Computed values

1. AlB3As4 (R3m), (11-20) surface, 8.7 Å film: DFT (LDA) (remark: doubtful: it includes the strain energy of another functional's geometry) surface energy 1.1 J/m²
2. calcium lanthanum bismuth oxide (Ca2LaBiO6) (R-3, No. 148), (11-20) surface, 6.0 Å slab: DFT-r2SCAN electron affinity 4.0 eV
3. hafnium tantalum carbide (HfTaC2) (R-3m, No. 166), neutral Hf-site vacancy (V(Hf)), 28-atom supercell, referenced to the pure elements: rev-vdW-DF2 (remark: doubtful: it includes the strain energy of another functional's geometry) defect formation energy 6.6 eV
4. BaSrMg12Zn8 intermetallic (P-6m2, No. 187): DFT-r2SCAN energy of mixing from BaMg6Zn4 and SrMg6Zn4 in the P-6m2 structure -0.225 meV/atom
5. K2Ni4Te3Se (Amm2, No. 38): DFT-r2SCAN density 5.590 g/cm³, mean distance to the nearest neighbour 2.622 Å, lattice constant a 5.794 Å, lattice constant b 5.938 Å, lattice constant c 13.38 Å, mean distance from Te to its 4 nearest neighbours 2.515 Å
6. WPt5 (Cmmm), (100) surface, 5.8 Å film: DFT-HSE06 theoretical band gap 0.0 eV
7. Rb4O8I3Cl (Imm2, No. 44): DFT-PBEsol mean electron mass 0.48 electron masses
8. yttrium zirconium nitride (YZrN2) (R-3m, No. 166), (11-20) surface, 13.2 Å slab: DFT-HSE06 (remark: doubtful: it includes the strain energy of another functional's geometry) surface energy 2.6 J/m²
9. palladium platinum germanide (PdPtGe) (P63mc, No. 186): DFT-HSE06 density of states within about 0.4 eV of the Fermi level 0.257 states/eV per atom
10. Hf6Ni2CO (C2/m, No. 12): DFT-HSE06 density of states within about 0.4 eV of the Fermi level 0.355 states/eV per atom
11. ScIrCoIn (F-43m), (110) surface, 8.9 Å film: vdW-DF density of states within about 0.2 eV of the Fermi level 0.794 states/eV per atom
12. Zr3NbPd2 intermetallic (P4/mmm, No. 123): DFT (LDA) density of states within about 0.2 eV of the Fermi level 1.150 states/eV per atom
13. magnesium lanthanum silver silicide (MgLaAgSi2) (I-4m2, No. 119), (100) surface, 8.5 Å slab: PBEsol+D3 density of states within about 0.2 eV of the Fermi level 0.601 states/eV per atom
14. CeCuOTe (P4/nmm, No. 129), (100) surface, 8.1 Å slab: DFT-PBEsol (remark: doubtful) density of states within about 0.2 eV of the Fermi level 1.760 states/eV per atom
15. barium zirconium ruthenium oxide (Ba2ZrRuO6) (Fm-3m, No. 225), neutral O-site vacancy (V(O)), periodic cell with 30 atoms: DFT-HSE06 density of states within about 0.4 eV of the Fermi level 0.077 states/eV per atom, spin polarisation near the Fermi level -100 %, net spin moment of the cell 6 μB, largest spin moment on one atom 1.687 μB
16. Ta4MoSSe9 (Cm), Bi substituting for Se (site 9 of 9), 1 in 27: rVV10 substitution energy 2.0 eV
17. TeSe2 (C2, No. 5): HSE06+D3(BJ) theoretical widest gap near the Fermi level 1.223 eV, theoretical gap between filled and empty levels 1.223 eV
18. ordered Mg0.5Cd0.5Te (R3m, No. 160), (11-20) surface, 4.6 Å slab: DFT (LDA) theoretical smallest direct gap 2.537 eV
19. calcium scandium platinum phosphide (Ca2ScPt7P3) (I-4m2, No. 119), neutral P-site vacancy (V(P)) (4-fold site), 26-atom supercell, referenced to the pure elements: MACE-MPA-0 (machine-learned potential) defect formation energy 2.8 eV
20. CsLiMnTe2 (I-4m2), Cr substituting for Mn, 1 in 5: r2SCAN+rVV10 (remark: not the ground state) substitution energy 1.1 eV
21. YbCdSn intermetallic (P-62m, No. 189), (10-10) surface, 6.5 Å slab: DFT-HSE06 (remark: doubtful: it includes the strain energy of another functional's geometry) surface energy 1.0 J/m²
22. CsTaP2O8 (C2/m, No. 12): DFT-HSE06 theoretical widest gap near the Fermi level 5.114 eV, theoretical gap between filled and empty levels 5.114 eV
23. breyite (calcium metasilicate), In atom occupying a Ca lattice site (In(Ca)) (site 3 of 3), 1 in every 6 substituted: DFT-r2SCAN lattice constant a 6.688 Å, lattice constant b 6.708 Å, lattice constant c 9.341 Å, mean distance from the doped site to its 6 nearest neighbours 2.466 Å, change in volume per atom 1.210 %
24. K2WCl4Br2 (I4/m, No. 87), neutral Cl-site vacancy (V(Cl)), periodic cell with 36 atoms: DFT-r2SCAN mean outward shift of the defect site's first shell of neighbours 0.302 Å, largest shift of a host atom 0.920 Å
25. W2SeTe3, Mo substituting for W (next to 2 Se and 4 Te) in a sheet, 1 in 12: DFT-HSE06 theoretical widest gap near the Fermi level 1.583 eV, theoretical gap between filled and empty levels 1.583 eV
26. zirconium titanium niobium nitride (ZrTi3NbN5) (R3m, No. 160), neutral Nb-site vacancy (V(Nb)), 40-atom supercell, referenced to the pure elements: DFT-HSE06 (remark: doubtful: it includes the strain energy of another functional's geometry) defect formation energy 1.3 eV
27. Si35C33O2 (P1, No. 1), intermediate pair: CAM-B3LYP (remark: doubtful: the cells may differ in a second way, such as a distortion that only some of them made, so their differences needn't come from the stated change) theoretical widest gap near the Fermi level 2.652 eV, theoretical gap between filled and empty levels 2.652 eV
28. beta′-molybdic oxide, P atom occupying a Mo lattice site (P(Mo)) (4-fold site), 1 in every 8 substituted: DFT-PBEsol net spin moment of the cell 1 μB, largest spin moment on one atom 0.379 μB
29. TaCo5 intermetallic (Cmmm, No. 65), (100) surface, 3.6 Å slab: DFT-PBEsol surface energy 3.0 J/m²
30. silver indium hafnium sulfide (AgInHfS4) (Imma, No. 74), Cd atom occupying an In lattice site (Cd(In)), 1 in every 4 substituted: rev-vdW-DF2 substitution energy 0.9 eV
31. lithium calcium arsenide (LiCaAs) (P4/nmm, No. 129): DFT-HSE06 mean electron mass 0.25 electron masses
32. hafnium palladium germanide (Hf2PdGe2) (P4/mbm, No. 127), Al atom occupying a Ge lattice site (Al(Ge)), 1 in every 12 substituted: DFT-r2SCAN lattice constant a 6.564 Å, lattice constant c 4.043 Å, mean distance from the doped site to its 9 nearest neighbours 2.713 Å, change in volume per atom 0.176 %